Computed values

compound; space group; case; theory; result
SiGe; P21/m; +2.4% biaxial strain in the (001) plane; PBE; "largest Si–ligand distance in the first coordination shell 2.477 Å; (001) out-of-plane strain -0.929 %"
orthorhombic HfSiO₄; Cmmm, No. 65; +2.4% biaxial strain in the (100) plane; PBE; "largest Si–ligand distance in the first coordination shell 1.939 Å; (100) out-of-plane strain -1.303 %"
monoclinic GeSi₂N₄; Pm, No. 6; -2% uniaxial strain along [010]; LDA; "largest Si–ligand distance in the first coordination shell 1.765 Å; average lateral strain 0.415 %"
orthorhombic HfZr₅Ti₄Si₆; Amm2, No. 38; +3% biaxial strain in the (001) plane; PBE; "largest Si–ligand distance in the first coordination shell 3.208 Å; (001) out-of-plane strain -1.562 %"
GeSi5N8; Pm; -0.5% biaxial strain in the (010) plane; PBEsol; "largest Si–ligand distance in the first coordination shell 1.755 Å; (010) out-of-plane strain 0.222 %"
orthorhombic tridymite (SiO₂); C222₁, No. 20; +1% uniaxial strain along [010]; PBE; "largest Si–ligand distance in the first coordination shell 1.626 Å; average lateral strain -0.087 %"
orthorhombic TaNbSiGe; Pmm2, No. 25; at 3 GPa; PBEsol; "largest Si–ligand distance in the first coordination shell 3.187 Å; relative change in volume ΔV/V_0 -1.643 %"
Co3NiSi8; C2/m; -1% biaxial strain in the (001) plane; PBEsol; "largest Si–ligand distance in the first coordination shell 2.334 Å; (001) out-of-plane strain 1.013 %"